compound, space group, system, functional, remark, formation energy E_f [eV]
US2O9, P-1, "neutral Cu interstitial, 24-atom cell, from the pure elements", MACE-MPA-0 (machine-learned potential), -, 0.36
BaLa2Pt, R-3m, "neutral H interstitial, 28-atom cell, from the pure elements", r2SCAN+D3(BJ)-ATM, -, -0.97
magnesium vanadium chromium oxide (Mg₆VCrO₈), No. 123, "neutral missing Mg atom (site 1 of 3), supercell size: 32 atoms, reference: pure elements", r2SCAN, doubtful, 1.31
Al₇P₂As₃Sb₂, No. 160, "neutral Al self-interstitial, supercell size: 56 atoms, reference: pure elements", rMS-RPBEl, doubtful: it includes the strain energy of another functional's geometry, 2.87
intermetallic HfTaAl₄, No. 216, "neutral Al-on-Hf antisite, supercell size: 48 atoms, reference: pure elements", PET-OMAD-S (machine-learned potential), -, 1.81
HgZn₇SeTe₇, No. 6, "neutral Hg-on-Zn antisite (site 2 of 7), supercell size: 32 atoms, reference: pure elements", PBEsol, -, 0.68
sodium thallium cadmium telluride (NaTlCdTe₂), No. 12, "neutral missing Tl atom, supercell size: 30 atoms, reference: pure elements", SOGGA, -, 1.05
Sn₄S₃Se₂Te₃, No. 156, "neutral S-on-Sn antisite (site 1 of 4), supercell size: 36 atoms, reference: pure elements", vdW-DF, doubtful: it includes the strain energy of another functional's geometry, 0.83